DFT results

Crystal; Symmetry; System; Functional; Remark; Result
TiMoSe₂O₂; P6̄m2, no. 187; -; PBE+D3(BJ); -; cell volume per atom 15.0 Å3/atom
TiNiCuCd; P4mm, no. 99; on the lattice of TiNiCuZn; PBE; -; "electronic DOS in a window of about ±0.2 eV centered on the Fermi energy 0.486 states/eV per atom; mean carrier speed at the Fermi energy 3.829 10⁵ m/s"
InAlSb₂; P4̄m2, no. 115; -0.75% biaxial strain in the (001) plane; LDA; -; lowest zone-center optical phonon frequency (negative if imaginary) 45.90 cm⁻¹
SrFeNiO₄; Cm, no. 8; -; r²SCAN; -; magnetic moment 0.00 μB per atom
TaReS₄; P6̄m2, no. 187; -; PBE+D3(BJ); -; cell volume per atom 17.9 Å3/atom
CdIn₂SnO₆; P6̄m2, no. 187; -; MACE-MPA-0 (machine-learned potential); -; "G_VRH 16.79 GPa; polycrystalline Young's modulus (Hill) 47.52 GPa; elastic constant C11 184.3 GPa; elastic constant C12 175.1 GPa; elastic constant C13 60.93 GPa; elastic constant C33 71.64 GPa"
Al4C2Ge; R3m; at 3 GPa; PET-OMAD-S (machine-learned potential); -; cell volume per atom 13.8 Å3/atom
Al4P3As; Cm; -; PW91; doubtful; electron band mass 0.33 m_e
CsAgPb2I6; P4/mmm; -; PET-OMAD-S (machine-learned potential); -; formation energy -0.59 eV atom⁻¹
HfZrSe4; P21/m; -3% uniaxial strain along [100]; HSE06@PBE; -; calculated band gap 1.52 eV
SbVS₄; P6̄m2, no. 187; -; rVV10; -; "elastic constant C13 16.62 GPa; elastic constant C33 41.63 GPa; elastic constant C44 2.75 GPa; highest spin magnetic moment among all atomic sites 0.868 μ_B"
Ba₂SrV₂O₆; I4/mmm, no. 139; -; PBE+U; -; cell volume per atom 15.4 Å3/atom